Calculated properties

1. tetragonal VNi3(101)/orthorhombic PdSe2(001) contact: r²SCAN+rVV10 with HSE06 band edges (remark: this method failed a lab check: a barrier's change between two metals on one substrate) Schottky barrier Φn 0.23 eV
2. 1L BiOI supported on RuO2(110): r²SCAN+rVV10 with HSE06 band edges (remark: this method failed a lab check: a barrier's change between two contacts, against spectra) Schottky barrier Φn 0.192 eV
3. fcc Ni(100)/orthorhombic Bi2SiO5(100) contact: r²SCAN+rVV10 with HSE06 band edges (remark: this method failed a lab check: a barrier's change between two metals on one substrate) Schottky barrier Φn 1.23 eV
4. K/InAlAs2(001) contact: r²SCAN with HSE06 band edges (remark: this method failed a lab check: a barrier's change between two contacts on one III–V crystal; this method failed a lab check: a barrier's change between two nitrides or other such compounds on Si or Ge) Schottky barrier Φn 0.76 eV, Schottky barrier Φp 0.60 eV
5. 1L BiOBr supported on ZrSiSe: r²SCAN+rVV10 with HSE06 band edges (remark: this method failed a lab check: a barrier's change between two contacts, against spectra) Schottky barrier Φn -0.037 eV
6. monoclinic Ta2Te3(20-1)/cubic PbTe(100) contact: r²SCAN+rVV10 with HSE06 band edges (remark: this method failed a lab check: a barrier's change between two metals on one substrate) Schottky barrier Φn 0.15 eV, Schottky barrier Φp 0.05 eV
7. P4/mbm Hf3Ge2(100) on Pnma CsPbBr3(010): r²SCAN+rVV10 with HSE06 band edges (remark: this method failed a lab check: a barrier's change between two metals on one substrate) Schottky barrier Φn 0.71 eV
8. Gd on In2AsP(001): r²SCAN with HSE06 band edges (remark: this method failed a lab check: a barrier's change between two contacts on one III–V crystal; this method failed a lab check: a barrier's change between two nitrides or other such compounds on Si or Ge; 4f levels left out) Schottky barrier Φn -0.18 eV, Schottky barrier Φp 0.93 eV
9. TaN(10-10) (P-62m)/wurtzite-stannite Cu2MgSiS4(110) contact: r²SCAN+rVV10 with HSE06 band edges (remark: this method failed a lab check: a barrier's change between two metals on one substrate) Schottky barrier Φn 1.43 eV, Schottky barrier Φp 1.68 eV
10. Cmmm Ta5B6(010) on P63mc AlN(10-10): r²SCAN+rVV10 with HSE06 band edges (remark: this method failed a lab check: a barrier's change between two metals on one substrate) Schottky barrier Φn 2.14 eV, Schottky barrier Φp 3.50 eV
11. film of Au(111) on BiOCl(001): r²SCAN+rVV10 with HSE06 band edges Schottky barrier Φn 0.27 eV
12. trigonal PtSe2(0001)/orthorhombic Bi2O2S(110) contact: r²SCAN+rVV10 with HSE06 band edges (remark: this method failed a lab check: a barrier's change between two metals on one substrate) Schottky barrier Φn 0.72 eV
13. rhombohedral Bi(01-15)/tetragonal Pb2ZrTiO6(110) [perovskite (100)] contact: r²SCAN+rVV10 with HSE06 band edges (remark: this method failed a lab check: a barrier's change between two metals on one substrate) Schottky barrier Φn 1.10 eV, Schottky barrier Φp 2.01 eV
14. tetragonal NbPd3(001)/orthorhombic Sr2Nb2O7(010) contact: r²SCAN+rVV10 with HSE06 band edges (remark: this method failed a lab check: a barrier's change between two metals on one substrate) Schottky barrier Φn 0.03 eV
15. B2 TmTl(100)/monoclinic BiVO4(010) contact: r²SCAN+rVV10 with HSE06 band edges (remark: this method failed a lab check: a barrier's change between two metals on one substrate; 4f levels left out) Schottky barrier Φn 0.15 eV
16. Fm-3m Th(110) on C2/m BiSe2(100): r²SCAN+rVV10 with HSE06 band edges (remark: this method failed a lab check: a barrier's change between two metals on one substrate) Schottky barrier Φn 0.07 eV, Schottky barrier Φp 0.64 eV